[r2SCAN meta-GGA] Sr₃YGaN₄ (No. 2), nonmagnetic calculation: computed least direct gap = 0.88 eV
[r2SCAN meta-GGA] TcAu₂Tl₅ (No. 11): density = 12.21 g/cm³, energy above competing phases = 59 meV/atom, cohesive energy = 2.92 eV/atom, states at Fermi level = 0.48 per eV per atom
[r2SCAN meta-GGA] YRuSiO6 (P-31c): energy of formation = -2.51 eV per atom
[LDA against the same structure relaxed again] BaSO₄ (No. 180), compare: structure: energy in LDA above the lower structure in its try's report = 68 meV per atom
[r2SCAN meta-GGA] CoAlB₃O₇(OH) (No. 42): volume = 7.1 Å³ per atom
[HSE06+D3] Y₂ZrGeSe₆ (No. 43): net moment = 0.00 μB per atom
[r2SCAN+rVV10] PtSnO (P-1): density = 11.96 g/cm³, energy above competing phases = 78 meV/atom, states at Fermi level = 0.19 per eV per atom
[r2SCAN meta-GGA] K₂Hg(TeO₃)₂ (No. 2): energy of formation = -1.25 eV per atom
[r2SCAN meta-GGA] CdGaAsPo (No. 156): density = 6.51 g/cm³, cohesive energy = 2.47 eV/atom, states at Fermi level = 0.104 per eV per atom
[r2SCAN+U] NiAlTaO₆ (No. 163): computed band gap = 1.14 eV
[r2SCAN+rVV10] ZnSn₂Sb₂ (No. 194): net moment = 0.00 μB per atom
[r2SCAN meta-GGA] La5Ta2O12 (C2/m): energy of formation = -3.56 eV per atom
[r2SCAN meta-GGA] Mn2NiAu (I4/mmm), (112) surface: work function = 4.33 eV
[r2SCAN meta-GGA] BaMoS3 (Pm): energy of formation = -1.47 eV per atom
[r2SCAN meta-GGA] (010) BiNbReO₆ surface (No. 33): surface energy = 1.04 J/m²
[r2SCAN meta-GGA] Al₃SbTe₃ (No. 160): shear modulus = 24 GPa, Young's modulus = 61 GPa
[r2SCAN meta-GGA] VGaSi₂ (No. 5): volume = 14.3 Å³ per atom
[r2SCAN+U] CuVO₄ (No. 74), nonmagnetic calculation: computed band gap = 0.44 eV
[r2SCAN meta-GGA] Ti₉PbSi₂C₆ (No. 193): computed band gap = 0.00 eV
[AMSET (on r2SCAN's bands)] CdZn3Si4As8 (P1): mobility of electrons in the cell = 467.6 cm²/(V s), mobility of holes in the cell = 307.3 cm²/(V s)
[r2SCAN+rVV10] ordered GaAs₀.₈P₀.₂ (No. 82): volume = 22.0 Å³ per atom
[r2SCAN meta-GGA] KCu₂Cl₄F (No. 11): net moment = 0.00 μB per atom
[r2SCAN meta-GGA] SrTcO₃ (No. 15): volume = 12.7 Å³ per atom
[HSE06 hybrid DFT] SnNbO₃F (No. 9): computed band gap = 3.28 eV
[r2SCAN meta-GGA] Ti2MoCr (C2/m): density = 6.53 g/cm³, energy above competing phases = 54 meV/atom, cohesive energy = 4.63 eV/atom, states at Fermi level = 0.87 per eV per atom
[r2SCAN+rVV10] Y₄FeAs₄O (No. 107): net moment = 0.01 μB per atom
[r2SCAN+rVV10] (101̄1) K₇Ti₈Te₁₆ surface (No. 166): surface energy = 0.42 J/m²
[r2SCAN+rVV10] CaY₂Po₄ (No. 12): density = 6.86 g/cm³, energy above competing phases = 5 meV/atom, cohesive energy = 4.38 eV/atom
[r2SCAN meta-GGA] ZrTi₂C (No. 10): net moment = 0.00 μB per atom
[r2SCAN meta-GGA] Co₄Zn₅ (No. 139): density = 8.44 g/cm³, cohesive energy = 2.88 eV/atom, states at Fermi level = 0.724 per eV per atom
[r2SCAN+rVV10] BaZnSi₃ (No. 62): volume = 21.4 Å³ per atom
[r2SCAN meta-GGA] PdAu2 (Immm): density = 16.69 g/cm³, energy above competing phases = 2 meV/atom, cohesive energy = 3.75 eV/atom, states at Fermi level = 0.30 per eV per atom